Computed values

| Formula | Space group | System | Method | Result |
|---|---|---|---|---|
| RuCu3 | Pm-3m | - | PBEsol+DMFT | max. long-lived d moment (PM state) 0.306 μB; largest equal-time local magnetic moment of any d shell 1.517 μB; quasiparticle mass enhancement 1.211 |
| ReVAs | P4/nmm | - | PBEsol+DMFT | max. long-lived d moment (PM state) 0.124 μB; largest equal-time local magnetic moment of any d shell 1.792 μB; quasiparticle mass enhancement 1.087 |
| CrCu3Te2Se2 | Cmm2 | - | PBEsol+DMFT | max. long-lived d moment (PM state) 1.657 μB; largest equal-time local magnetic moment of any d shell 2.528 μB; quasiparticle mass enhancement 2.739 |
| Sn2Nb | I4/mcm | - | PBEsol+DMFT | max. long-lived d moment (PM state) 0.157 μB; largest equal-time local magnetic moment of any d shell 1.748 μB; quasiparticle mass enhancement 1.101 |
| Cr3Ta4 | P6/mmm | - | PBEsol+DMFT | max. long-lived d moment (PM state) 0.215 μB; largest equal-time local magnetic moment of any d shell 1.987 μB; quasiparticle mass enhancement 1.148 |
| Al3Ni2Ta | P4/mmm | - | PBEsol+DMFT | max. long-lived d moment (PM state) 0.030 μB; largest equal-time local magnetic moment of any d shell 0.926 μB; quasiparticle mass enhancement 1.093 |
| VHfTa2N4 | P4mm | using the Ta2NbVN4 cell parameters | PBEsol+DMFT | max. long-lived d moment (PM state) 0.802 μB; largest equal-time local magnetic moment of any d shell 1.881 μB; quasiparticle mass enhancement 1.667 |
| ordered Mo0.75W0.25 | Pm-3n | - | PBEsol+DMFT | max. long-lived d moment (PM state) 0.064 μB; largest equal-time local magnetic moment of any d shell 1.749 μB; quasiparticle mass enhancement 1.077 |
| SnMo2S6 | P-3m1 | - | PBEsol+DMFT | max. long-lived d moment (PM state) 0.173 μB; largest equal-time local magnetic moment of any d shell 1.829 μB; quasiparticle mass enhancement 1.177 |
| RhKS2 | R-3m | - | PBEsol+DMFT | max. long-lived d moment (PM state) 0.009 μB; largest equal-time local magnetic moment of any d shell 1.150 μB |
| Fe4Re | I4/mmm | - | PBEsol+DMFT | max. long-lived d moment (PM state) 1.951 μB; largest equal-time local magnetic moment of any d shell 2.445 μB |
| PtCo2Ti3Ge3 | R32 | - | PBEsol+DMFT | max. long-lived d moment (PM state) 0.333 μB; largest equal-time local magnetic moment of any d shell 1.639 μB; quasiparticle mass enhancement 1.429 |
| NbCs3O2S2 | Imm2 | - | PBEsol+DMFT | max. long-lived d moment (PM state) 0.000 μB; largest equal-time local magnetic moment of any d shell 1.531 μB |
| PbCoFeMo | F-43m | using the CrFeCoPb cell parameters | PBEsol+DMFT | max. long-lived d moment (PM state) 1.536 μB; largest equal-time local magnetic moment of any d shell 2.124 μB |
| Hf3TiCN3 | I4mm | - | PBEsol+DMFT | max. long-lived d moment (PM state) 0.143 μB; largest equal-time local magnetic moment of any d shell 1.466 μB; quasiparticle mass enhancement 1.117 |
| IrCo3Sc2 | R-3m | - | PBEsol+DMFT | max. long-lived d moment (PM state) 0.296 μB; largest equal-time local magnetic moment of any d shell 1.478 μB; quasiparticle mass enhancement 1.433 |
| CoVSi | F-43m | - | PBEsol+DMFT | max. long-lived d moment (PM state) 0.046 μB; largest equal-time local magnetic moment of any d shell 1.823 μB |
| BaVNiAs2 | I-4m2 | on the lattice of BaVNiP2 | PBEsol+DMFT | max. long-lived d moment (PM state) 0.914 μB; largest equal-time local magnetic moment of any d shell 2.074 μB; quasiparticle mass enhancement 1.853 |
| Nb2LaSrO6 | I-42m | - | PBEsol+DMFT | max. long-lived d moment (PM state) 0.287 μB; largest equal-time local magnetic moment of any d shell 1.556 μB; quasiparticle mass enhancement 1.281 |
| TiO | P-62m | - | PBEsol+DMFT | max. long-lived d moment (PM state) 0.048 μB; largest equal-time local magnetic moment of any d shell 1.476 μB; quasiparticle mass enhancement 1.218 |
| Ti2HfO | Cmmm | - | PBEsol+DMFT | max. long-lived d moment (PM state) 0.076 μB; largest equal-time local magnetic moment of any d shell 1.589 μB; quasiparticle mass enhancement 1.134 |
| MoGeSi | Imm2 | using the TiGeSi cell parameters | PBEsol+DMFT | max. long-lived d moment (PM state) 0.118 μB; largest equal-time local magnetic moment of any d shell 1.723 μB; quasiparticle mass enhancement 1.093 |
| CoSi2 | I4/mcm | - | PBEsol+DMFT | max. long-lived d moment (PM state) 0.044 μB; largest equal-time local magnetic moment of any d shell 1.321 μB; quasiparticle mass enhancement 1.154 |
| CuRhS2 | P-3m1 | - | PBEsol+DMFT | max. long-lived d moment (PM state) 0.000 μB; largest equal-time local magnetic moment of any d shell 1.183 μB |